* Bi2Te3-type In2Te3 (R-3m), sheet, 1 layer: PBE+D3(BJ) mean distance to the nearest neighbour 2.930 Å, height between the outermost atoms 7.059 Å, lattice constant a 4.208 Å
* full-Heusler AlCo₂Cr(110) surface, slab thickness = 8.0 Å: PBEsol (remark: doubtful) mean distance to the nearest neighbour 2.357 Å, distance between the film's outermost nuclei 6.281 Å, shortest distance between two atoms 2.267 Å
* Al₂P₃Sc(112̄0) surface (P6̄m2, hexagonal), slab thickness = 7.3 Å: PBE mean distance to the nearest neighbour 2.431 Å, distance between the film's outermost nuclei 6.537 Å, shortest distance between two atoms 2.383 Å
* LuTiN2 (P4/mmm), (110) surface, 8.9 Å film: PBEsol mean distance to the nearest neighbour 2.134 Å, distance between the film's outermost nuclei 6.815 Å, shortest distance between two atoms 1.945 Å